monoclinic Ta6S was studied in r2SCAN, where its absorptive part ε2 of the interband dielectric function averaged from 800 to 2500 nm equals 46. orthorhombic Y2LaTe4 (Cmcm, no. 63) was studied in r2SCAN+rVV10, where its absorptive part ε2 of the interband dielectric function averaged from 800 to 2500 nm equals 6.4. Within r2SCAN, orthorhombic Ru3NbTi4 (Pmmm, no. 47) is found to have an absorptive part ε2 of the interband dielectric function averaged from 800 to 2500 nm of 34. CuAu5 (P-62m) was studied in r2SCAN, where its absorptive part ε2 of the interband dielectric function averaged from 800 to 2500 nm equals 6.7.